DFT (LDA) run on LaY₂In₆ in P6/mmm, #191, (10-10) slab, 22.1 Å thick (remark: doubtful: it includes the strain energy of another functional's geometry) finished: surface energy σ = 0.90 J/m²
DFT (r2SCAN) run on Y₃Sc₃AsS₅ in Cm, #8 finished: mass per unit volume = 4.407 g/cm^3, average distance from each atom to its closest neighbor = 2.660 Å, lattice parameter along the a axis = 6.642 Å, lattice parameter b = 11.53 Å, c-axis lattice parameter = 6.640 Å, β (conventional cell) = 109.3 °
M06-2X run on Cd₂Zn₃S₂Se₃ in Imm2, #44, In on the Zn site (In_Zn) (next to 2 S and 2 Se), 1-in-9 replacement (remark: doubtful: a hybrid seldom loses a moment, so this one has probably kept a false state from its start) finished: calculated widest gap in the density of states around EF = 3.035 eV, calculated highest occupied to lowest unoccupied eigenvalue gap = 0.000 eV, M_tot per cell = 0.000 Bohr magnetons, highest spin moment of any atom = 0.045 Bohr magnetons
TM run on KAgF₄ in I4/mcm, #140, neutral native Ag interstitial (Agᵢ), 24-site supercell, all Δμ = 0 relative to the elemental phases (remark: doubtful: it includes the strain energy of another functional's geometry) finished: energy of formation = -0.04 eV